the reaction (Cp)* + O* → cyclo[CCHCHCHCH]* + OH* on Ru(10-15) by rev-vdW-DF2 → C-H bond length in the transition state (breaking bond) 1.44 Å, dTS(H-O), forming bond 1.31 Å, magnitude of the imaginary frequency at the transition state in the rigid-slab approximation 1627 cm^-1, net QTAIM charge on the adsorbate in the transition state -1.22 e, ZPE correction to the forward barrier -0.19 eV